Calculated properties

DFT-PBEsol run on palmierite-type Ba3V2O8, uniaxially strained by +1.5% along [1-100] finished: lowest q = 0 optical phonon frequency ν_opt (minus sign if imaginary) = 26.03 1/cm, average electronic part of the relative permittivity = 4.018, mean long-wavelength refractive index = 2.004